bare RuAl(110), C atom (bonded to 3 H and C; one of 2 alike) of intact adsorbed ZnEt2, coverage 1.00 per nm²
functional: r2SCAN on r2SCAN+rVV10 geometries
remark: at best metastable, as a reacted form is lower
ground-state q_Bader(C): 0.02 e
Bader charge on core-ionised C, counting the hole's positive charge: -1.05 e
increase in the adsorbate's Bader electron population with the core hole (an overestimate of the charge transfer): 0.51

NiAl(110) (clean surface), C atom (bonded to 3 H and Si; one of 3 alike) of intact adsorbed SiMe3(OMe), coverage 1.08 per nm²
functional: r2SCAN on r2SCAN+rVV10 geometries
ground-state q_Bader(C): -0.78 e
peak-to-peak variation of the initial-state carbon 1s shift among like atoms: 0.30 eV

bare (0001)-oriented ruthenium surface, C atom (bonded to 3 H and C) of intact adsorbed MeCHO, coverage 0.99 per nm²
functional: r2SCAN on r2SCAN+rVV10 geometries
remark: at best metastable, as a reacted form is lower
ground-state q_Bader(C): -0.02 e
Bader charge on core-ionised C, counting the hole's positive charge: -1.13 e
increase in the adsorbate's Bader electron population with the core hole (an overestimate of the charge transfer): 0.54

OH-terminated amorphous HfO₂ (6.7 OH nm⁻²), C atom (bonded to O and 2 C) of intact adsorbed hexafluoroacetylacetone (enol), coverage 0.84 per nm²
functional: r2SCAN on r2SCAN+rVV10 geometries
remark: one small patch, and a learned potential made the glass; at best metastable, as a reacted form is lower; a bond of the surface opens
ground-state q_Bader(C): 0.60 e
Bader charge on core-ionised C, counting the hole's positive charge: -0.46 e
increase in the adsorbate's Bader electron population with the core hole (an overestimate of the charge transfer): 0.23

(101)-oriented α-cristobalite SiO₂ with a single-silanol surface concentration of 4.9 × 10¹⁴ cm⁻², C atom (in C2H5Cl2HfO2; bonded to 2 H, O and C; one of 2 alike) of the adsorbed product of the step O-HfCl3* + glycol → O-HfCl2(OCH2CH2OH)* + HCl (earlier: HfCl4 binds at O-H and loses Cl as HCl), coverage 0.61 per nm²
functional: r2SCAN on r2SCAN+rVV10 geometries
remark: the product may have lower forms
ground-state q_Bader(C): 0.55 e
Bader charge on core-ionised C, counting the hole's positive charge: -0.56 e
increase in the adsorbate's Bader electron population with the core hole (an overestimate of the charge transfer): 0.10
peak-to-peak variation of the initial-state carbon 1s shift among like atoms: 0.34 eV

NH₂/H-terminated Si(100)-(2×1) (one of each per dimer, all NH₂ on the same side of the dimer row), C atom (in C9H24HfN3; bonded to 3 H and C; one of 3 alike) of the adsorbed product of the step N-H* + Hf(NEtMe)4 → N-Hf(NEtMe)3* + HNEtMe, coverage 0.85 per nm²
functional: r2SCAN on r2SCAN+rVV10 geometries
remark: the product may have lower forms
ground-state q_Bader(C): 0.02 e
Bader charge on core-ionised C, counting the hole's positive charge: -1.09 e
increase in the adsorbate's Bader electron population with the core hole (an overestimate of the charge transfer): 0.10
peak-to-peak variation of the initial-state carbon 1s shift among like atoms: 0.35 eV

4H-SiC, H interstitial (Hᵢ), 4H polytype, charge +1, atom: C with 1 H at 1.11 Å and 4 Si at 1.94 to 2.01 Å, 1.1 Å from the defect
functional: r²SCAN
C Bader charge q (ground state): -2.26 e
change in C Bader charge relative to the perfect crystal: 0.47 e

bare Mo(110), C atom (in C5MoO5; bonded to O and Mo; one of 2 alike) of the adsorbed product of the step Mo(CO)6 → Mo(CO)5* + CO*, coverage 0.89 per nm²
functional: r2SCAN on r2SCAN+rVV10 geometries
remark: the product may have lower forms
ground-state q_Bader(C): 0.91 e
Bader charge on core-ionised C, counting the hole's positive charge: 0.27 e
increase in the adsorbate's Bader electron population with the core hole (an overestimate of the charge transfer): 0.95

bare Ge(100) p(2×2) surface with tilted dimers, C atom (bonded to 2 C and N) of intact adsorbed aniline, coverage 0.78 per nm²
functional: r2SCAN on r2SCAN+rVV10 geometries
remark: less sure, as electrons probably drifted into a level that the hole pulls down
Bader charge on core-ionised C, counting the hole's positive charge: -0.87 e
increase in the adsorbate's Bader electron population with the core hole (an overestimate of the charge transfer): 0.29

bare W(110), C atom (bonded to 3 H and C) of intact adsorbed EtSH, coverage 0.88 per nm²
functional: r2SCAN on r2SCAN+rVV10 geometries
remark: at best metastable, as a reacted form is lower
ground-state q_Bader(C): 0.03 e

hydroxylated α-Al₂O₃(0001) (15.3 bridging OH/nm²), C atom (bonded to 3 H and B; one of 3 alike) of intact adsorbed BMe3, coverage 0.73 per nm²
functional: r2SCAN on r2SCAN+rVV10 geometries
ground-state q_Bader(C): -0.61 e
Bader charge on core-ionised C, counting the hole's positive charge: -1.33 e
increase in the adsorbate's Bader electron population with the core hole (an overestimate of the charge transfer): 0.10
peak-to-peak variation of the initial-state carbon 1s shift among like atoms: 0.11 eV

Ir(111) surface with a 1/4 ML (2×2) oxygen overlayer in fcc hollow sites, C atom (bonded to O, and to Ir of the surface) of intact adsorbed CO, coverage 0.98 per nm²
functional: r2SCAN on r2SCAN+rVV10 geometries
ground-state q_Bader(C): 1.04 e
Bader charge on core-ionised C, counting the hole's positive charge: 0.33 e
increase in the adsorbate's Bader electron population with the core hole (an overestimate of the charge transfer): 1.07

TiN(100) (clean surface), C atom (bonded to 3 H and C; one of 2 alike) of intact adsorbed AlMe2(OiPr), coverage 0.86 per nm²
functional: r2SCAN on r2SCAN+rVV10 geometries
remark: the hole is probably overscreened in this small cell
Bader charge on core-ionised C, counting the hole's positive charge: -1.14 e
increase in the adsorbate's Bader electron population with the core hole (an overestimate of the charge transfer): 0.49

bare C54-phase TiSi₂(001), C atom (bonded to 3 H and C) of intact adsorbed EtOH, coverage 0.64 per nm²
functional: r2SCAN on r2SCAN+rVV10 geometries
remark: the thin slab distorts; the surface is metastable, as it has a lower form; the hole is probably overscreened in this small cell
Bader charge on core-ionised C, counting the hole's positive charge: -1.14 e
increase in the adsorbate's Bader electron population with the core hole (an overestimate of the charge transfer): 0.40

bare Cu(111), C atom (bonded to 2 H and 2 C; one of 2 alike) of intact adsorbed BuSH, coverage 1.14 per nm²
functional: r2SCAN on r2SCAN+rVV10 geometries
remark: the hole is probably overscreened in this small cell
Bader charge on core-ionised C, counting the hole's positive charge: -1.07 e
increase in the adsorbate's Bader electron population with the core hole (an overestimate of the charge transfer): 0.37

β-Si₃N₄(0001) surface with 6.0 NH₂ and 6.0 NH groups per nm², C atom (in C9H17N2Zr; bonded to 3 H and N; one of 4 alike) of the adsorbed product of the step N-H* + ZrCp(NMe2)3 → N-Zr(C5H5)(NMe2)2* + HNMe2, coverage 0.67 per nm²
functional: r2SCAN on r2SCAN+rVV10 geometries
remark: the product may have lower forms
ground-state q_Bader(C): 0.32 e
Bader charge on core-ionised C, counting the hole's positive charge: -0.74 e
increase in the adsorbate's Bader electron population with the core hole (an overestimate of the charge transfer): 0.10
peak-to-peak variation of the initial-state carbon 1s shift among like atoms: 0.13 eV

OH-terminated amorphous InGaZnO₄ (6.9 OH nm⁻²), C atom (bonded to H and 2 C, and to Ga of the surface) of intact adsorbed InCp, coverage 0.86 per nm²
functional: r2SCAN on r2SCAN+rVV10 geometries
remark: one small patch, and a learned potential made the glass; the surface is metastable, as it has a lower form; partly dissociated, with a bond stretched by over 18%
ground-state q_Bader(C): -0.31 e
Bader charge on core-ionised C, counting the hole's positive charge: -1.32 e
increase in the adsorbate's Bader electron population with the core hole (an overestimate of the charge transfer): 0.24